Mg<sub>4</sub>Pd<sub>2</sub>GaAl [P-6m2], Pt on the Pd site (Pt<sub>Pd</sub>) (next to 3 Al and 8 Mg), 1 in 8 by PBEsol (remark: doubtful) => mean density of states in a window of roughly ±0.4 eV centred on E<sub>F</sub> 0.276 states/eV per atom
L12 AlPt3, Bi incorporated on the Al sublattice, 1 in 8 by WC => mean density of states in a window of roughly ±0.4 eV centred on E<sub>F</sub> 0.557 states/eV per atom
AgCu<sub>3</sub>Al<sub>3</sub> [R3m], Sn on the Al site (Sn<sub>Al</sub>) (next to 3 Ag and 9 Al), 16.7% Sn by LDA => mean density of states in a window of roughly ±0.4 eV centred on E<sub>F</sub> 0.314 states/eV per atom
ScCu<sub>9</sub>Al<sub>2</sub> [C2/m], neutral Cu-on-Al antisite defect (Cu<sub>Al</sub>), 36-atom cell by mBEEF => mean density of states in a window of roughly ±0.4 eV centred on E<sub>F</sub> 0.443 states/eV per atom